Computed values

(001)-oriented TiO₂/GeO₂ superlattice in the rutile structure, 7:1 cation layers per repeat, no external stress; HSE06 on r²SCAN+rVV10 geometries (remark: not checked against measurements); reaction energy for formation from 0.875 TiO₂ (rutile) + 0.125 GeO₂ (rutile) 31.5 meV per formula unit
a (100) superlattice of rutile TiO2 and GeO2, 7 and 1 cation planes in turn, stress-free; r²SCAN+rVV10 (remark: not checked against measurements); reaction energy for formation from 0.875 TiO₂ (rutile) + 0.125 GeO₂ (rutile) 6.1 meV per formula unit